DFT results

[GGA-PBEsol] Fe2CoNi (P4/mmm): V/N = 10.8 Å3/atom
[PET-OMat-S (machine-learned potential)] Pt3Ga2Sb2 (C2/m): V/N = 20.4 Å3/atom